Computed values

Formula; Space group; System; Functional; Remark; Total (electronic + ionic) dielectric constant
orthorhombic Li2SrSnTe2Se2; Fmm2, No. 42; -; DFT-PBEsol; doubtful; 13.7
orthorhombic Si2CN4; Aea2, No. 41; -1% equibiaxial strain in (001); r2SCAN+D4; -; 6.4